formula & case & theory & remark & result \\
\hline
SiO$_2$/relaxed Si$_{0.5}$Ge$_{0.5}$(001) & O atom (bonded to 2 Si at 1.61 to 1.69 Å with an angle of 117°; 3.0 Å from the defect's centre; 0.4 Å into the amorphous SiO2 from the interface) at a Ge dangling bond (backed by two Si and one Ge) (charge -1; 1.0 Å into the Si0.5Ge0.5 from the interface) in a stack & HSE06 ΔSCF & atoms' shifts narrowly missed their lab check; one small model of the interface; the alloy is an ordered stand-in & core-level O 1s binding-energy shift (relative to the mean line inside the amorphous SiO2 without the defect) -1.92 eV \\
Ge substituting for one Ta atom at a depth of 2.2 Å in Ta(110) & - & rev-vdW-DF2 & - & height of Ge above the clean surface's top atoms -2.46 Å; displacement of Ge from the lattice site 0.21 Å; distance from Ge to the nearest Ta 2.76 Å; Bader charge of Ge -0.87 e; largest displacement of a host atom 0.13 Å \\
Cu + Se system (two neutral atoms in free space) & head-on impact, CM-frame energies, lowest electronic state obtained & scalar-relativistic r2SCAN & not checked against measurements & distance of closest approach (at 1 eV) 1.646 Å; distance of closest approach (at 3 eV) 1.575 Å; distance of closest approach (at 10 eV) 1.428 Å; distance of closest approach (at 30 eV) 1.234 Å; distance of closest approach (at 100 eV) 0.996 Å; distance of closest approach (at 300 eV) 0.794 Å \\
Al$_{0.67}$Sc$_{0.33}$N (wurtzite), Hf content 18.8% of cation sites, compensating cation vacancies 6.25% of cation sites & zero stress, one Al$_{20}$Sc$_{16}$Hf$_9$N$_{48}$ special quasirandom structure (SQS) & r2SCAN+rVV10 & - & effective coordination number of Al 3.9; mean bond length of Al 1.931 Å; effective coordination number of Sc 4.5; mean bond length of Sc 2.124 Å; effective coordination number of Hf 4.6; mean bond length of Hf 2.089 Å \\